Simulation summary

HSE06 run on wurtzite AlN (space group P6_3mc), point defect Na_Al, lowest-energy configuration for each charge state (remark: not checked against measurements) finished: lowest principal value of the elastic dipole (positive if it expands the crystal) (charge 0) = 12.3 eV, middle principal value of the elastic dipole (positive if it expands the crystal) (charge 0) = 13.2 eV, highest principal value of the elastic dipole (positive if it expands the crystal) (charge 0) = 13.4 eV
DD-r2SCAN run on diamond-cubic Ge (space group Fd-3m), point defect Ge_i, lowest-energy configuration for each charge state finished: lowest principal value of the elastic dipole (positive if it expands the crystal) (charge 0) = 7.6 eV, middle principal value of the elastic dipole (positive if it expands the crystal) (charge 0) = 9.5 eV, highest principal value of the elastic dipole (positive if it expands the crystal) (charge 0) = 16.2 eV
r2SCAN run on c-Si, point defect Ta_i, lowest-energy structure on the migration pathway (remark: this method missed its lab check) finished: lowest principal value of the elastic dipole (positive if it expands the crystal) (charge +1, Fermi level at the valence band top) = 5.2 eV, middle principal value of the elastic dipole (positive if it expands the crystal) (charge +1, Fermi level at the valence band top) = 5.2 eV, highest principal value of the elastic dipole (positive if it expands the crystal) (charge +1, Fermi level at the valence band top) = 5.5 eV
HSE06 run on indium gallium zinc oxide (InGaZnO4) (space group P2/m), Al_Ga-F_i associate, cation-ordered supercell, global-minimum configuration found per charge state (remark: the supercell may bias an open shell's anisotropy; not checked against measurements) finished: lowest principal value of the elastic dipole (positive if it expands the crystal) (charge 0) = 3.1 eV, middle principal value of the elastic dipole (positive if it expands the crystal) (charge 0) = 10.9 eV, highest principal value of the elastic dipole (positive if it expands the crystal) (charge 0) = 12.9 eV
PBEsol run on bcc W, Sn_W-Vac_W associate, lowest-energy structure on the migration pathway (remark: this method missed its lab check) finished: lowest principal value of the elastic dipole (positive if it expands the crystal) = -9.6 eV, middle principal value of the elastic dipole (positive if it expands the crystal) = -1.8 eV, highest principal value of the elastic dipole (positive if it expands the crystal) = -1.8 eV
r2SCAN run on beta-N4Si3, point defect Ag_i, lowest-energy structure on the migration pathway (remark: not checked against measurements) finished: lowest principal value of the elastic dipole (positive if it expands the crystal) (charge +1, Fermi level at the valence band top) = 1.7 eV, middle principal value of the elastic dipole (positive if it expands the crystal) (charge +1, Fermi level at the valence band top) = 8.8 eV, highest principal value of the elastic dipole (positive if it expands the crystal) (charge +1, Fermi level at the valence band top) = 8.8 eV
HSE06 run on hafnium zirconium oxide (HfZrO4) (space group Pc), point defect Be_i, alloy with ordered site occupancies, in the most stable geometry found along its diffusion pathway (remark: a rival form or path lies close; not checked against measurements) finished: lowest principal value of the elastic dipole (positive if it expands the crystal) (charge +2, Fermi level at the valence band top) = -4.0 eV, middle principal value of the elastic dipole (positive if it expands the crystal) (charge +2, Fermi level at the valence band top) = 5.6 eV, highest principal value of the elastic dipole (positive if it expands the crystal) (charge +2, Fermi level at the valence band top) = 15.2 eV
r2SCAN run on CuAu-I ordered As2GaIn (space group P-4m2), point defect As_Ga, ordered alloy, lowest-energy configuration for each charge state (remark: not checked against measurements) finished: lowest principal value of the elastic dipole (positive if it expands the crystal) (charge +1, Fermi level at the valence band top) = 2.0 eV, middle principal value of the elastic dipole (positive if it expands the crystal) (charge +1, Fermi level at the valence band top) = 5.1 eV, highest principal value of the elastic dipole (positive if it expands the crystal) (charge +1, Fermi level at the valence band top) = 5.1 eV
HSE06 run on monoclinic HfO2 (space group P2_1/c), H_i-O_i associate, lowest-energy configuration for each charge state (remark: the pair may not be bound; the supercell may bias an open shell's anisotropy; not checked against measurements) finished: lowest principal value of the elastic dipole (positive if it expands the crystal) (charge +2, Fermi level at the valence band top) = 1.1 eV, middle principal value of the elastic dipole (positive if it expands the crystal) (charge +2, Fermi level at the valence band top) = 15.1 eV, highest principal value of the elastic dipole (positive if it expands the crystal) (charge +2, Fermi level at the valence band top) = 20.0 eV
r2SCAN run on Ag (space group Fm-3m), Au_Ag-Vac_Ag associate, lowest-energy structure on the migration pathway (remark: a rival form or path lies close; the same calculation in PBEsol missed its lab check) finished: lowest principal value of the elastic dipole (positive if it expands the crystal) = -3.9 eV, middle principal value of the elastic dipole (positive if it expands the crystal) = -3.8 eV, highest principal value of the elastic dipole (positive if it expands the crystal) = -3.4 eV
DD-r2SCAN run on bixbyite In2O3 (space group Ia-3), Au on In's site, in its lowest form at each charge (remark: not checked against measurements) finished: lowest principal value of the elastic dipole (positive if it expands the crystal) (charge 0) = -3.0 eV, middle principal value of the elastic dipole (positive if it expands the crystal) (charge 0) = 4.4 eV, highest principal value of the elastic dipole (positive if it expands the crystal) (charge 0) = 7.2 eV
PBEsol run on fcc Ir, Mn_Ir-Vac_Ir associate, lowest-energy structure on the migration pathway (remark: a rival form or path lies close; this method missed its lab check) finished: lowest principal value of the elastic dipole (positive if it expands the crystal) = -17.8 eV, middle principal value of the elastic dipole (positive if it expands the crystal) = -17.5 eV, highest principal value of the elastic dipole (positive if it expands the crystal) = -16.6 eV